We ran rev-vdW-DF2 on Al-covered Ni(111) surface (atomic Al adlayer) (surface cell area 0.85 nm²) (remark: not checked against measurements; lies above a mixture of thinner and denser layers in rev-vdW-DF2) and found that its mean formation energy per adsorbate (4.7 per nm², against Al(s)) is -0.77 eV and its mean formation energy per adsorbate (7.1 per nm², against Al(s)) is -0.82 eV.

When Mo(CO)6 adsorbed on pristine (110) surface of NiAl (0.92 nm² supercell) is calculated with rev-vdW-DF2//r²SCAN+rVV10 (remark: not checked against measurements), the molecular adsorption energy (negative if bound) is -0.49 eV.

We ran r²SCAN+rVV10 on atomic Cl adsorbed on Si(100)-(2×1), with one Cl on each dimer atom (adsorbate density 0.85 nm^-2) (remark: not checked against measurements; a bond of the surface opens) and found that its adsorption energy (negative if bound) is -1.60 eV and its adsorption energy (against half a free Cl2 molecule) is -0.29 eV.

When self-trapped holes (a peroxide at charge +2) in amorphous In-Zn oxide (In:Zn = 1:2) (on atoms within a few Å of an O site at the top of the valence band, originally bonded to Zn at 1.89 Å, Zn at 2.00 Å, In at 2.17 Å, In at 2.51 Å, Fermi level at the conduction band minimum, against the perfect film) is calculated with r2SCAN (remark: a learned potential made the glass; not checked against measurements, and a related check on crystals missed; a single hole may be bound too weakly; one site in one model; the holes would rather be in the valence band), the formation energy (charge +1) is 1.07 eV.

We ran r²SCAN+rVV10 on the reaction Ga* + 3 F* → GaF3(g) at the added Ga atom (originally bonded to 6 F) on GaF<sub>3</sub>(01-12) with an extra GaF<sub>3</sub> formula unit (2.01 nm² surface cell) (remark: not checked against measurements) and found that its desorption energy of the etch product is 3.00 eV.

We ran LAK on r²SCAN geometries on an In atom (bonded to 5 O and 1 H; to 5 O without the defect; 1.92 Å from the defect) at interstitial H (charge -1; as H on metal; nearest metals In at 1.9 Å, In at 1.9 Å, Ga at 3.2 Å, Ga at 3.2 Å and Zn at 3.3 Å) in amorphous InGaZnO<sub>4</sub> with a low mass density of 4.75 g cm⁻³ (remark: such values missed their lab check, which had only other elements; a learned potential made the glass; usually not the lowest form at this charge; includes a lasting rearrangement of the glass) and found that its quadrupole coupling C_Q of ¹¹⁵In is -150 MHz.

We ran RPBE-D3//r²SCAN+rVV10 on NH3 adsorbed on hydroxylated α-Al2O3(1-102), with 4.1 terminal OH and 4.1 bridging OH per nm² (coverage 0.82 per nm², intact) (remark: not checked against measurements) and found that its adsorption energy (negative if bound) is -1.74 eV.

We ran r²SCAN ΔSCF on r²SCAN+rVV10 geometries on a C atom (in a molecule with no bond to the surface; bonded to 3 H and C) of intact adsorbed HexSH on α-cristobalite SiO2(101) with 4.9 single silanols per nm² (coverage 0.61 per nm²) (remark: its lab check passed, but had no case like this) and found that its core-level C 1s binding energy (from the vacuum level of the adsorbate-free surface, calibrated to one measured line) is 289.61 eV.

When an O atom (neighbours Ga at 1.89 Å (which has 4 O), Ga at 1.89 Å (4 O), Ga at 1.98 Å (5 O)) in a-InGaZnO (In:Ga:Zn = 1:2:1) (quenched structure 3, no defects, broadening of 1 eV, energy axis shifted so the ZnO peak matches experiment) is calculated with LAK with a full core hole on r²SCAN geometries (remark: such values missed their lab check; a learned potential made the glass), the onset of the O K-edge absorption (where the cross-section reaches 0.25 Mb) is 532.79 eV, the centroid of the O K-edge absorption (over 528 to 548 eV) is 539.08 eV, the peak energy of the O K-edge absorption (1st of 3 peaks) is 534.9 eV, the peak energy of the O K-edge absorption (2nd of 3 peaks) is 540.4 eV and the peak energy of the O K-edge absorption (3rd of 3 peaks) is 544.6 eV.

We ran r²SCAN+rVV10 on a short-circuited Mo(110)/Hf<sub>0.5</sub>Zr<sub>0.5</sub>O<sub>2</sub>(001)/Mo(110) capacitor with a polar Pca2_1 film (8 cation planes thick, ordered alloy, bcc Mo strained to fit the film, abrupt single-domain model, polarization counted from cubic fluorite, with 1 O added for each outermost cation at its top interface, polarized away from the top interface, planes counted from the interface that the polarization points away from) (remark: not checked against measurements) and found that its density of states at the Fermi level in cation plane 7 is 0.0080 per eV per cation and its density of states at the Fermi level in cation plane 8 is 0.17 per eV per cation.

We ran optB88-vdW//rev-vdW-DF2 on the reaction Al(CH3CH(CH2)CH3)(CH2CHCH2)* → Al(CH3CH(CH2)CH3)* + CH2CHCH2* on Al/Ir-terminated IrAl(110) (remark: this method puts whole depositions too far uphill) and found that its reaction energy (each species adsorbed separately) is -0.47 eV.

We ran HSE06 on r²SCAN geometries on the (111) intrinsic stacking fault in indium antimonide (F-43m, no. 216) (ε<sub>⊥</sub> = −3% (tension positive), energies as enthalpies at the resulting constant normal stress) (remark: not checked against measurements; the cell has little or no gap) and found that its fault energy is 40.0 mJ/m².

We ran RPBE//r²SCAN+rVV10 on bis(dimethylamino)dimethylsilane adsorbed on Pt(111) (clean surface) (1.07 nm² supercell) (remark: not checked against measurements; its electronic state is in doubt) and found that its molecular adsorption energy (negative if bound) is 0.90 eV.

We ran r²SCAN-D4//ωB97X-D3(BJ) on the gas-phase dissociation GaHEt → GaH + C2H5 (remark: not checked against measurements) and found that its bond dissociation energy at 0 K is 1.29 eV.

When the reaction Ti(N(CH3)2)3Cp(g) + 1/2 [AlI3]2(g) + 7/2 H2(g) → TiAl(s) + CpH(g) + 3 HN(CH3)2(g) + 3 HI(g) is calculated with ωB97M(2) with measured sublimation enthalpies and rev-vdW-DF2's formation energy of the solid (remark: the same calculation in ωB97M-V missed its lab check), the reaction enthalpy at 298 K is 4.78 eV.

We ran HSE06 on Ti<sub>i</sub> in 4H-silicon carbide (P6<sub>3</sub>mc, no. 186) (4H polytype, charge +2, spin 1, about C3v symmetry, nucleus: Ti with 6 C at 2.09 to 2.34 Å and 6 Si at 2.22 to 2.53 Å, part of the defect and with the most spin) (remark: transition-metal guests' couplings missed their lab check; much of the isotropic part may be the PAW potential's error; the orbital term is left out, and may be large) and found that its isotropic ⁴⁷Ti hyperfine coupling a is 20.9 MHz.

When the reaction BuSH → C4H9S* + H* (by C-H scission; BuSH = butanethiol) on Ir(111) (clean surface) (1.02 nm² supercell) is calculated with rev-vdW-DF2//r²SCAN+rVV10 (remark: not checked against measurements), the reaction energy (from the separated reactants to the adsorbed products, with the surface annealed) is -1.63 eV.

When an interstitial N2 molecule in amorphous In-Zn oxide (In:Zn = 5:1) (charge 0, as an N2 molecule, with N bonded to In at 2.63 Å, and N bonded to In at 2.62 Å) is calculated with r2SCAN (remark: a learned potential made the glass), the N-N bond length is 1.096 Å, the highest harmonic wavenumber of the defect's atoms, with the host held is 2352 cm-1 and the mean Bader charge of that N is -0.06 e.

When a free-standing ZrO<sub>2</sub> slab (parent phase: monoclinic P21/c, orientation: (110), cation layers: 16) (unpassivated) is calculated with r²SCAN+rVV10 (remark: not checked against measurements), the effective coordination number in cation layer 1 (counted from the surface, mean of both faces) is 5.3, the effective coordination number in cation layer 2 (counted from the surface, mean of both faces) is 6.5, the effective coordination number in cation layer 3 (counted from the surface, mean of both faces) is 6.7, the effective coordination number in cation layer 4 (counted from the surface, mean of both faces) is 6.7, the effective coordination number in cation layer 5 (counted from the surface, mean of both faces) is 6.7 and the effective coordination number in cation layer 6 (counted from the surface, mean of both faces) is 6.7.

We ran ωB97M-V//ωB97X-D3(BJ) on the reaction TiBr⁻(g) → Ti(g) + Br⁻(g) (remark: not checked against measurements; a ground state's spin is unsure) and found that its dissociation energy at 0 K is 1.61 eV.

When an O atom (bonded to 2 Si at 1.64 to 1.65 Å with an angle of 141°; 4.1 Å from the defect's centre; 0.1 Å into the Si from the interface) at a Si dangling bond (backed by three Si) (charge 0; spin moment 1 μB; 0.7 Å into the Si from the interface) in a stack of HfSiO<sub>4</sub> on (001)-oriented Si is calculated with r²SCAN ΔSCF on HSE06 geometries (remark: atoms' shifts narrowly missed their lab check; one small model of the interface; the mean of any spin-split line; includes this model's interface dipole), the core-level O 1s binding-energy shift (relative to the mean line inside the amorphous HfSiO4 without the defect) is -0.37 eV.

When the gas-phase dissociation Zr(OMe)2 → Zr(OMe) + OCH3 is calculated with ωB97M-V//ωB97X-D3(BJ) (remark: not checked against measurements; a ground state's spin is unsure; spin-contaminated), the bond dissociation energy at 0 K is 4.85 eV.

We ran r²SCAN+rVV10//rev-vdW-DF2 on adsorbed H atom on C-precovered Rh(111), C precoverage 4.0 × 10¹⁴ cm⁻² (surface cell area 1.01 nm²) (remark: the same calculation in rev-vdW-DF2 missed its lab check on clean surfaces; the slab's lower magnetic state isn't used) and found that its formation energy (against H2(g)) is -0.52 eV and its change in adsorption energy from the clean surface (positive if weaker) is 0.12 eV.

We ran DD-PBE0 on O-vacancy defect in a-In-Ga-Zn-O of metal composition In:Ga:Zn = 2:1:1 (atomic) (simulation cell of 171 atoms, sample ID 5) (remark: a learned potential made the glass; not checked against measurements) and found that its long-range migration barrier from the deepest site (charge +2) is 1.48 eV.

When the reaction cyclo[C(CCH)CCHCHCHCH]* → cyclo[C(C)CCHCHCHCH]* + CH* on Mo(110) precovered with 10.7 O per nm² (surface cell area 1.12 nm²) is calculated with optB88-vdW//rev-vdW-DF2 (remark: the same calculation in rev-vdW-DF2 missed its lab check on clean surfaces' barriers; the layer rearranges into a higher form than its reference, and a lower one may exist; the layer has a lower arrangement that the search missed; the barrier may be too high, as the path starts above the reactants' lowest state), the activation barrier from the adsorbed reactant is 1.41 eV.

We ran r²SCAN with spin–orbit coupling + Boltzmann transport with a constant mean free path on Mg2Ga (P-62c) (r2SCAN structure) (remark: not checked against measurements) and found that its transverse orbital magnetoresistance Δρ/ρ (averaged over three axes, with field times mean free path at 100 T nm) is 5.6 %, its transverse orbital magnetoresistance Δρ/ρ (averaged over three axes, with field times mean free path at 1000 T nm) is 110 %, its longitudinal orbital magnetoresistance Δρ/ρ (averaged over three axes, with field times mean free path at 100 T nm) is 2.2 % and its longitudinal orbital magnetoresistance Δρ/ρ (averaged over three axes, with field times mean free path at 1000 T nm) is 28 %.

When the reaction H* + H* → H2(g) (recombinative desorption) at two top atoms that surface each other across a trough (Ge-H and Sn-H) on H-passivated Ge(110) (1.36 nm² surface cell) is calculated with rev-vdW-DF2//r²SCAN+rVV10 (remark: r2SCAN+rVV10 missed its lab check on barriers), the activation barrier is 0.93 eV, the reverse barrier (from the adsorbed products) is 0.11 eV and the overall barrier (largest rise from any state to a later one, desorption included) is 0.93 eV.

When an O vacancy near the interface of HfO2/SiO2 on Si0.75Ge0.25(001) strained to Si (0.7 Å into the amorphous SiO2 from interface 1, the upper (001) face of Si0.75Ge0.25 against SiO2, total charge 0, reaction: Si-Si + H2 → Si-H + H-Si) is calculated with r²SCAN + harmonic transition-state theory (remark: one path at one site in one model; only H's modes are counted; no tunnelling; not checked against measurements), the kinetic isotope effect on the reverse rate, hydrogen over deuterium (at 125 °C) is 3.3 and the kinetic isotope effect on the reverse rate, hydrogen over deuterium (at 400 °C) is 2.1.

When an O atom (bonded to 4 Zn at 1.91 to 2.07 Å) in amorphous oxide of Ga and Zn in the atomic ratio 1:2 (defect-free, melt-quenched sample 1) is calculated with r2SCAN (remark: such values missed their lab check; a learned potential made the glass), the quadrupole coupling C_Q of ¹⁷O is 2.30 MHz and the field-gradient asymmetry η is 0.37.

We ran r²SCAN+rVV10 on a 6-atom Sn cluster on graphene (unreacted with the surface) (remark: this method missed its lab check) and found that its energy of the heaped or upright form less the flat-lying form is -1.37 eV.

We ran ωB97X-D3(BJ) on the metathesis reaction VCl<sub>4</sub> + Al(CH<sub>3</sub>)<sub>3</sub> → V(CH<sub>3</sub>)Cl<sub>3</sub> + Al(CH<sub>3</sub>)<sub>2</sub>Cl in the gas phase and found that its V-Cl distance (reacting bond in the first reactant) is 2.12 Å, its V-Cl Mayer bond order (reacting bond in the first reactant) is 1.20, its Hirshfeld charge on the V in the first reactant is 0.34 e, its Al-C distance (reacting bond in the second reactant) is 1.96 Å, its Al-C Mayer bond order (reacting bond in the second reactant) is 1.05 and its Hirshfeld charge on the Al in the second reactant is 0.59 e.

We ran rev-vdW-DF2 on the bond-breaking step that turns adsorbed Ti(NH<sub>2</sub>)Cl<sub>3</sub> into adsorbed Ti(NH<sub>2</sub>)Cl<sub>2</sub> plus chlorine adatom on N/Ti-terminated TiN(100) (remark: this method puts whole depositions too far uphill) and found that its reaction energy (each species adsorbed separately) is 1.05 eV.